Computed values

## BaNiO2 (Cmcm)
HSE06 results
calculated VBM–CBM gap: 3.71 eV

## LiCaPd (Pnma)
PBEsol results
calculated VBM–CBM gap: 0.00 eV

## WVLiO6 (R3, No. 146)
r2SCAN+rVV10 results
calculated VBM–CBM gap: 2.85 eV

## Ti4CuN3 (P63/mmc, No. 194)
r2SCAN results
calculated VBM–CBM gap: 0.00 eV

## Pd2Hf3 (I4/mmm, No. 139)
r2SCAN results
calculated VBM–CBM gap: 0.00 eV

## Pt3MgO4 (C2/m, No. 12)
r2SCAN results
calculated VBM–CBM gap: 0.00 eV

## WMo2Te6 (P-6m2)
HSE06+D3 results
calculated VBM–CBM gap: 0.95 eV

## NiK2F6 (Fm-3m, No. 225)
r2SCAN results
calculated VBM–CBM gap: 2.53 eV

## Nb2PTe2 (P63/mmc, No. 194)
r2SCAN+rVV10 results
calculated VBM–CBM gap: 0.00 eV

## HgSi2O4 (R-3m, No. 166)
HSE06 results
calculated VBM–CBM gap: 1.62 eV

## Zr5Ba5Ge2S19 (C2/m, No. 12)
HSE06 results
calculated VBM–CBM gap: 1.80 eV

## AlScCO (P3m1, No. 156)
DD-r2SCANH results
calculated VBM–CBM gap: 2.31 eV

## KAuI4O12 (P1, No. 1)
HSE06 results
calculated VBM–CBM gap: 3.59 eV

## Ca2Na3SbO6 (C2/m, No. 12)
DD-r2SCANH with spin-orbit coupling results
calculated VBM–CBM gap: 6.30 eV

## scheelite-type MoPbO4
HSE06 results
calculated VBM–CBM gap: 3.74 eV

## hexagonal InErO3
r2SCAN results
remark: 4f levels left out
calculated VBM–CBM gap: 2.54 eV

## InTeI (Pmn21, No. 31)
HSE06 results
calculated VBM–CBM gap: 2.31 eV

## CdCs4P2 (C2/m, No. 12)
r2SCAN+rVV10 results
calculated VBM–CBM gap: 0.78 eV

## BiCdCaBaAs (Cmc21, No. 36)
HSE06 results
calculated VBM–CBM gap: 0.76 eV

## Pb2BaF6 (I4/mmm, No. 139)
r2SCAN+rVV10 results
calculated VBM–CBM gap: 4.45 eV

## Al2CF2 (R3m)
r2SCAN+D4 results
calculated VBM–CBM gap: 0.80 eV

## AlAsO4 (I-4, No. 82)
HSE06 results
calculated VBM–CBM gap: 6.61 eV

## In4Sr (C2/m, No. 12)
r2SCAN results
calculated VBM–CBM gap: 0.00 eV

## UO2Br2 (Cmmm, No. 65)
HSE06 results
calculated VBM–CBM gap: 3.05 eV